DFT results

crystal; space group; system; theory; r_min(Gd–Se), charge state q = +2 [Å]; off-center displacement of Gd (charge state +2) [Å]; r_min(Gd–Se), charge state q = 0 [Å]; off-center displacement of Gd (charge state 0) [Å]; r_min(Gd–Se), charge state q = -2 [Å]; off-center displacement of Gd (charge state -2) [Å]
orthorhombic Sb2Se3; Pnma; Gd on Sb's site, on the 4c site with 6 Se neighbours at a mean 2.95 Å; DD-RSH-CAM; 2.90; 0.72; 2.91; 0.44; 2.87; 0.49